Calculated properties

HSE06 gives PbSi4C (Imm2) (-2.4% uniaxial strain along [010]) a mean atomic volume of 19 Å³/atom.

r²SCAN predicts that LiIn3Sb2Te2 (P-4m2) has a mean atomic volume of 34 Å³/atom.

vdW-DF-cx predicts that In$_{4}$NSbAs$_{2}$ (#6) has a density of states within about 0.4 eV of the Fermi energy of 0.140 states/eV per atom and a mixing energy relative to In$_{4}$NAs$_{3}$ and In$_{4}$NSb$_{3}$ in the Pmm2 structure of 17.64 meV atom⁻¹.

GAM predicts that Ag$_{5}$Pt (#47) has a mean atomic volume of 18 Å³/atom.

HISS gives Mo2Ru2CoIrSi6 (Fmm2) (+2.4% shear strain between [010] and [001]) a calculated bandgap of 0.0 eV.

LDA gives Ga4S4TeSe (Imm2) a mean atomic volume of 24 Å³/atom.

HISS predicts that TaRuRhNi (#47) has a calculated bandgap of 0.0 eV.

PBEsol predicts that ordered Cs$_{0.5}$Rb$_{1.5}$Te (#115) has a mean atomic volume of 52 Å³/atom.